Crystal & Space group & System & Functional & Remark & Result \\
\hline
fluorinated m-HfO2(-111) slab with 18.3 F atoms per nm² of surface & - & intact adsorbed MoO2Cl2, adsorbate coverage of 0.76 per nm² & r2SCAN on r2SCAN+rVV10 geometries & the surface is metastable, as it has a lower form; a bond of the surface opens & shift of the vacuum level by the adsorbate (relative to the adsorbate-free surface) -0.57 eV \\
reaction Mo((CH3)3CN)2(N(CH3)2)2* + O* → Mo((CH3)3CN)2(CH3NCH2)(N(CH3)2)* + OH* on Mo(110) precovered with 4.6 O per nm² & - & lateral cell area: 1.75 nm² & harmonic transition-state theory on optB88-vdW//rev-vdW-DF2 & the same calculation in rev-vdW-DF2 missed its lab check on clean surfaces' barriers; may be too fast, as any rise to the separated fragments isn't counted & log10 of the forward rate constant in s⁻¹ (200 °C, per site at unit coverages) -4.3; log10 of the forward rate constant in s⁻¹ (300 °C, per site at unit coverages) -1.4; log10 of the forward rate constant in s⁻¹ (400 °C, per site at unit coverages) 0.7 \\
(2×1) phase of H-covered Si(001) & - & reaction H* + H* → H2(g) (recombinative desorption; both atoms leave one Si atom) with both atoms from the first of two neighbouring top atoms that aren't dimerised (SiH-H and SiH-H), lateral cell area of 2.36 nm² & ωB97M-V//r2SCAN+rVV10 with a CCSD(T) cluster correction & not checked against measurements; includes a rearrangement after desorption & desorption energy of the gaseous product -0.21 eV \\
reaction MoHCp2* → MoH(Cp)* + (Cp)* on Mo/N-terminated β-Mo2N(001) & - & - & optB88-vdW//rev-vdW-DF2 & the same calculation in rev-vdW-DF2 missed its lab check; no saddle, as the path falls straight to the products; the top lies below the separated reactants or products & energy of the proposed path's top above the adsorbed reactant -0.07 eV \\
gaseous GeHI2 & - & name: diiodogermyl radical & binary-encounter-Bethe (BEB) theory on Hartree-Fock orbitals with an ωB97M-V threshold & not checked against measurements & total electron-impact ionization cross section at 10 eV 0.253 Å²; total electron-impact ionization cross section at 12 eV 1.59 Å²; total electron-impact ionization cross section at 15 eV 4.45 Å²; total electron-impact ionization cross section at 20 eV 8.17 Å²; total electron-impact ionization cross section at 30 eV 12.2 Å²; total electron-impact ionization cross section at 50 eV 14.3 Å² \\
(0001)-oriented 4H-SiC whose topmost Si atoms each carry one OH & - & reaction O-H* + MoOCl4 → O-MoOCl3* + HCl, in-plane cell area 0.98 nm², pressure of the gas 10 Pa & transition-state theory on rev-vdW-DF2//r2SCAN+rVV10 & this method missed its lab check on sticking probabilities; a higher saddle may lie on the way; an electron probably moves on adsorption; on the hexagonally stacked one of this polytype's two terraces & Arrhenius activation energy of the reaction from the adsorbed state (250 °C) 1.05 eV; log10 of the rate constant of the reaction from the adsorbed state in s⁻¹ (250 °C) 1.0 \\
amorphous In-Ga-Zn oxide (In:Ga:Zn = 3:1:1) & - & O atom (bonded to 3 In and 1 Zn; to 3 In without the defect; 2.22 Å from the defect) at an O vacancy holding one H (charge +1; as H on metal; the missing O was bonded to 1 In and 3 Zn; nearest metals Zn at 2.0 Å, Zn at 2.1 Å, Zn at 2.4 Å, In at 2.5 Å and In at 3.0 Å) & r2SCAN & such values missed their lab check; a learned potential made the glass & quadrupole coupling C_Q of ¹⁷O 2.65 MHz; field-gradient asymmetry η 0.87 \\
zinc-blende SiGe & #216 & B replacing Ge adjacent to H in an interstitial position (B_Ge–H_i), an ordered alloy, charge 0, C3v symmetry, local vibrational mode: the 2nd highest of 6, 2-fold degenerate & r2SCAN & - & harmonic wavenumber 636 cm-1; harmonic wavenumber (64-site cell, one k-point) 649 cm-1; harmonic wavenumber (¹⁰B in place of ¹¹B at the defect's B) 661 cm-1 \\
HfZrO4 & Pc & W on Hf's site next to a vacancy of Hf, an ordered alloy, in its lowest form at each charge & HSE06 & not checked against measurements & change in formation energy at a hydrostatic volume change of -1.5% (charge -2, Fermi level at the valence band top) 59 meV; change in formation energy at a hydrostatic volume change of +1.5% (charge -2, Fermi level at the valence band top) -93 meV; change in formation energy at -2% biaxial strain in the (001) plane (charge -2, Fermi level at the valence band top) -83 meV; change in formation energy at -1% strain under uniaxial stress along [100] (charge -2, Fermi level at the valence band top) -26 meV; change in formation energy at +1% strain under uniaxial stress along [100] (charge -2, Fermi level at the valence band top) -2 meV \\
180° domain wall on the (21-30) plane in wurtzite Al0.667Y0.333N & - & IDB* model, kink interval 2½ cells, step mechanism: kink motion, random configurations: 1, sites: 216 & r2SCAN+rVV10 & - & lattice constant a (of a single domain) 3.339 Å; lattice constant c (of a single domain) 5.200 Å \\
rs-AlN with 16.7 cation% Li and 16.7 cation% V & - & σ = 0, single SQS configuration, Al32Li8V8N48 & r2SCAN+rVV10 & not checked against measurements & lattice constant a 4.065 Å \\
CH3 adsorbed on Si-terminated IrSi(011) (axes b < a < c) precovered with 3.2 (Cp) per nm² & - & lateral cell area: 1.57 nm² & rev-vdW-DF2 & this method missed its lab check on clean surfaces; the clean surface's cell may differ in width & change in adsorption energy from the clean surface (positive if weaker) 0.54 eV \\
clean tungsten (110) surface & - & pyridine adsorbed, slab cell with a surface area of 1.13 nm² & transition-state theory on optB88-vdW//r2SCAN+rVV10 & not checked against measurements & Arrhenius activation energy of molecular desorption (250 °C) 2.64 eV; log10 of the rate constant of molecular desorption in s⁻¹ (150 °C) -12.9; log10 of the rate constant of molecular desorption in s⁻¹ (250 °C) -6.9; log10 of the rate constant of molecular desorption in s⁻¹ (350 °C) -2.9; log10 of the rate constant of molecular desorption in s⁻¹ (450 °C) 0.0 \\
oxygen vacancy (V_O) close to the interface between amorphous SiO2 and amorphous InGaZnO4 & - & d = 4.2 Å from interface 1 into a-InGaZnO4, first shell 1 Ga / 2 In & HISS & one site in one model; shallow levels aren't counted; a nearby site is lower; a lower state of another sort isn't counted; a lower structure may be missing & stable charge with the Fermi level at the VBM of amorphous InGaZnO4 2 e; stable charge with the Fermi level at the CBM of amorphous InGaZnO4 0.00 e \\
gas-phase reaction Al(SiH3)3 → Al(SiH3)2 + SiH3 & - & - & r2SCAN-D4//PBE0-D3(BJ) & not checked against measurements & bond dissociation enthalpy at 298 K 260.1 kJ/mol \\
a-SiOCN containing 11 at.% H (Si40O40N18C10H14 cell) & - & one He atom, at the diffusion bottleneck of one supercell, ring containing 9 Si, 6 N and 3 O, centred 1.66 Å from the nearest atom of the undistorted network, closest approach He···H 1.85 Å & r2SCAN+rVV10 & the glass is a bond-switching model & length of the hop over the barrier 5.5 Å; largest net move of an atom of the glass in the hop over the barrier 0.0 Å; barrier of that single hop from its shallower side (at coarser settings) 0.23 eV; barrier of that single hop from its deeper side (at coarser settings) 0.26 eV \\